Computed values

Formula	System	Method	COM–sheet midplane separation [Å]	Radial distance of the mass center from the surface normal through the defect center [Å]	θ$_{tilt}$ of the molecular axis from the sheet normal [deg]	net charge of the molecule from Bader analysis [e]	Smallest separation between oxygen in the molecule and hydrogen in the sheet [Å]	Smallest separation between carbon in the molecule and hydrogen in the sheet [Å]
one CO$_2$ molecule on a suspended h-BN monolayer with an H-passivated 13-atom hole (three rings sharing one B), one H on each of its 9 rim atoms	translocation transition state	r²SCAN+rVV10	0.09	0.23	30	-0.01	2.38	2.84